First-principles data

Pt₄CoAl₅ (P4/mmm, No. 123) by r2SCAN+SOC => calculated energy gap 0.0 eV
Mn3Co4Si (I4/mmm) by r2SCAN+rVV10 => volume per atom 11 Å^3/atom
PtF₄ (I4₁md, No. 109) by LDA => calculated lowest direct band-gap energy E_dir 1.267 eV
Gd₂Pd₆In (P3̄m1, No. 164) by PBEsol => elastic tensor component C33 143.3 GPa, elastic tensor component C44 11.17 GPa, highest spin moment of any atom 6.938 Bohr magnetons, νH 0.404, speed of sound (longitudinal, polycrystalline) 3.792 km/s, isotropic aggregate VS 1.520 km/s
B19 TiAu (Pmma) by MS2 => magnetization M 0.6 μB/atom
Re₃Ge (I4/mmm, No. 139), constrained to the Mn₃Ge lattice by PBEsol => density of electronic states g(E) within roughly 0.2 eV on either side of the Fermi level 0.821 states/eV per atom, ⟨vF⟩ 5.320 10⁵ m/s
La4AsPTe2 (Pmm2) by PBEsol => density of electronic states g(E) within roughly 0.2 eV on either side of the Fermi level 0.369 states/eV per atom
WTaSe₄ (Cmm2, No. 35) by r2SCAN+rVV10 => density of electronic states g(E) within roughly 0.2 eV on either side of the Fermi level 0.437 states/eV per atom